{"formula": "clean m-HfO2(001)", "case": "etch step CH3Cl(g) → CH3 (on 1 O) + Cl (on 2 Hf) (CH3Cl breaking its C-Cl bond), 1.06 nm² cell", "xc": "r2SCAN+rVV10", "remark": "the surface is metastable, as it has a lower form", "Cl-C separation at the saddle point (bond broken in the reaction) [Å]": 2.46, "lower bound on the imaginary frequency of the first-order saddle point [cm-1]": 528}
{"formula": "amorphous SiO2 with a surface OH density of 4.1 nm⁻²", "case": "etch step (*O)2SiF2 + MeOH(g) → (*O)SiF2(OCH3) + *OH (MeOH breaking the Si-O back bond; once the site has reacted with 1 HF), at the Si that starts bonded to F at 1.57, F at 1.58, O at 1.59 and O at 1.61 Å, whose 1.61 Å bond breaks, 1.45 nm² cell", "xc": "HSE06-D3(BJ)//r2SCAN+rVV10", "remark": "not checked against measurements; one patch of a glass that a learned potential made; one site of one small amorphous model; the surface is metastable, as it has a lower form", "energy of adsorption before reaction (negative = favourable) [eV]": -0.83, "reaction energy ΔE_r (product relative to isolated reactants) [eV]": -0.33}
{"formula": "non-crystalline AlOF", "case": "reaction Al* + 3 F* + SiH4(g) → Al vacancy + AlHF2(g) + SiH3F(g) at a top Al atom (originally bonded to 4 F and 2 O), in a rebuilt form of the surface, 1.39 nm² cell", "xc": "rev-vdW-DF2//r2SCAN+rVV10", "remark": "r2SCAN+rVV10 missed its lab check on which materials etch; one site of one small amorphous model", "net reaction energy per atom removed [eV]": 5.09}
{"formula": "amorphous InGaZnO4 of low density (4.75 g/cm³)", "case": "In atom (bonded to 5 O; 2.75 Å from the defect) at an O vacancy (charge +2; the missing O was bonded to 3 In; nearest metals In at 2.3 Å, In at 2.5 Å, In at 2.7 Å, Ga at 3.2 Å and Ga at 3.6 Å)", "xc": "r2SCAN", "remark": "not checked against measurements; a learned potential made the glass; without the cell's charged background, about 0.2 eV higher per unit of positive charge; with the core hole its sign may differ", "initial-state In 1s core-level shift (CLS) from the mean In binding energy in the defect-free film [eV]": 0.84, "initial-state chemical shift of the In 1s XPS binding energy from the same atom's defect-free value [eV]": 0.68}
{"formula": "4-atom aluminum cluster on an unsupported MoS2 monolayer with one out of 16 upper-layer S atoms missing", "case": "lowest form found, unreacted with the surface", "xc": "HSE06+D3(BJ)//r2SCAN+rVV10", "remark": "the same calculation in r2SCAN+rVV10 missed its lab check", "per-atom atomisation energy of the adsorbed cluster into gas-phase atoms, leaving the clean slab [eV]": 3.21}
{"formula": "gas-phase dissociative ionization e⁻ + ZrF4(NCMe) → ZrF4⁺ + MeCN + 2 e⁻", "case": "NCMe: acetonitrile", "xc": "PBE0-D3(BJ)//ωB97X-D3(BJ)", "remark": "not checked against measurements", "thermodynamic energy threshold E_thr at 0 K [eV]": 14.37}
{"formula": "AlN(0001) with 75% of the surface Al atoms bearing NH2 and 25% bearing NH3", "case": "reaction NH2* + Hacac → acac* + NH3 (Hacac = acetylacetone (enol)), 1.00 nm² cell, gas at 10 Pa", "xc": "transition-state theory on HSE06-D3(BJ)//r2SCAN+rVV10", "remark": "r2SCAN+rVV10 missed its lab check on sticking probabilities; an upper limit; from a constrained structure, not a true saddle; the polar slab has an unscreened field; with estimated vibrations", "log k (base 10, k in s⁻¹) for the surface reaction from the adsorbed state at 250 °C": -24.0}
{"formula": "amorphous In2O3", "case": "In atom (with a share of the trapped electrons; neighbours O at 2.07, 2.12, 2.20, 2.39 and 2.51 Å; nearest metal In at 2.87 Å; 1.84 Å from the defect) at an O vacancy (charge 0; the missing O was bonded to 4 In; nearest metals In at 1.6 Å, In at 1.8 Å, In at 2.2 Å, In at 2.5 Å and In at 3.6 Å)", "xc": "r2SCAN", "remark": "such values missed their lab check, which had only other elements; a learned potential made the glass", "¹¹⁵In quadrupole coupling C_Q (eQV_zz/h) [MHz]": -239, "asymmetry parameter of the nuclear quadrupole interaction": 0.45}
{"formula": "isolated Mg⁰–Sb⁰ atom pair", "case": "lowest electronic state found, relative to the separate atoms", "xc": "scalar-relativistic MP2", "remark": "not checked against measurements", "energy relative to the separated atoms at R = 2 Å [eV]": 2.549, "energy relative to the separated atoms at R = 2.2 Å [eV]": 0.747, "energy relative to the separated atoms at R = 2.6 Å [eV]": -0.189}
{"formula": "isolated Si⁰–Ag⁰ atom pair", "case": "lowest electronic state found, classical scattering by the repulsive part of the potential, Si striking Ag at rest, by laboratory energy", "xc": "scalar-relativistic r2SCAN", "remark": "not checked against measurements", "stopping cross section due to elastic nuclear collisions at 126 eV [eV Å²]": 151, "stopping cross section due to elastic nuclear collisions at 378 eV [eV Å²]": 284, "stopping cross section due to elastic nuclear collisions at 1260 eV [eV Å²]": 481, "stopping cross section due to elastic nuclear collisions at 3781 eV [eV Å²]": 694}
{"formula": "bare Cu(111)", "case": "trimethylaluminium adsorbed on a full inhibitor layer of acetic acid (bound by AcOH → C2H3O2* + ½ H2; 6.7 per nm²), 1.48 nm² cell", "xc": "transition-state theory on optB88-vdW//r2SCAN+rVV10", "remark": "not checked against measurements; with estimated vibrations", "log10 of the rate coefficient for molecular desorption in s⁻¹ at 150 °C": 11.5, "log10 of the rate coefficient for molecular desorption in s⁻¹ at 250 °C": 12.4, "log10 of the rate coefficient for molecular desorption in s⁻¹ at 350 °C": 12.9}
{"formula": "cubic C", "sg": "Fd-3m", "case": "under a constant hydrostatic tension of 2 GPa, in tension along [100], other stresses relaxed, stress and strain counted from the hydrostatic state", "xc": "r2SCAN", "volume change at 15% tensile strain [%]": 14.4, "volume change at 17.5% tensile strain [%]": 17.4, "volume change at 20% tensile strain [%]": 20.5, "volume change at 22.5% tensile strain [%]": 23.7, "volume change at 25% tensile strain [%]": 27.0, "volume change at 27.5% tensile strain [%]": 30.5}
{"formula": "amorphous oxide of In and Zn in the atomic ratio 1:2", "case": "O atom (neighbours Zn at 2.05 Å (which has 4 O), In at 2.14 Å (3 O), In at 2.20 Å (6 O), In at 2.36 Å (6 O); 4.83 Å from the defect) at an O vacancy holding one H (charge 0; as H on metal; the missing O was bonded to 4 Zn; nearest metals Zn at 1.7 Å, Zn at 1.8 Å, Zn at 2.3 Å, Zn at 3.2 Å and Zn at 3.4 Å)", "xc": "r2SCAN", "remark": "not checked against measurements; a learned potential made the glass; this form is never the stable one in HSE06", "oxygen-17 isotropic hyperfine coupling (HFC) [MHz]": -43.0, "¹⁷O hyperfine tensor eigenvalue closest to zero [MHz]": -28.1, "principal ¹⁷O hyperfine coupling constant of intermediate magnitude [MHz]": -28.5, "largest-magnitude principal component of the oxygen-17 hyperfine interaction [MHz]": -72.4}
{"formula": "otherwise H-terminated Si(001)-(2×1) with rebonded SB steps", "case": "reaction C2H2(g) → C2H2* (addition to dangling bonds; one C atom bonds to each site) at the two atoms of the upper terrace's last dimer (bare Si and bare Si), 4.73 nm² cell", "xc": "RPBE//r2SCAN+rVV10", "remark": "not checked against measurements; one of the step's bonds has already formed", "ΔE_ads before reaction (negative if bound) [eV]": -0.30}
{"formula": "intermediate in the gas-phase formation of IrH2(CH2CHCH2)(CO)2 from Ir(CH2CHCH2)(CO)2 and H2 via oxidative addition", "case": "singlet, with both the old and the new bonds", "xc": "PW6B95-D3(BJ)//ωB97X-D3(BJ)", "remark": "not checked against measurements", "enthalpy relative to the separated reactants at 298 K [kJ/mol]": 33.8}
{"formula": "scission of chemisorbed Co(CO) into adsorbed Co and adsorbed CO on Al/Co-terminated CoAl(110)", "xc": "optB88-vdW//rev-vdW-DF2", "remark": "this method puts whole depositions too far uphill; the program warned about an electronic state", "surface reaction energy ΔE, each adsorbate in its own cell [eV]": -0.53}